When an O atom (bonded to 3 In at 2.02 to 2.21 Å) in non-crystalline InGaZnO$_4$ (defect-free, quenched sample 4) is calculated with LAK on r²SCAN geometries (remark: such values missed their lab check; a learned potential made the glass), the ¹⁷O QCC (C_Q) is 4.96 MHz.